DFT results

## Ni2Pt7 (P-31m, trigonal), spins ferromagnetic
PBEsol+SOC results
density of electronic states g(E) within roughly 0.4 eV on either side of the Fermi level: 1.450 states/eV per atom
largest atomic spin magnetic moment: 0.736 Bohr magnetons
magnitude of the largest atomic orbital magnetic moment: 0.120 Bohr magnetons

## GaTi3Mn2S8 (R-3m, rhombohedral)
MACE-MPA-0 (machine-learned potential) results
remark: not the ground state
VRH shear modulus G: 31.63 GPa
Young's modulus E in the Hill approximation: 84.25 GPa
elastic constant C11: 125.3 GPa
elastic constant C12: 55.75 GPa
elastic constant C13: 61.15 GPa
elastic constant C33: 149.1 GPa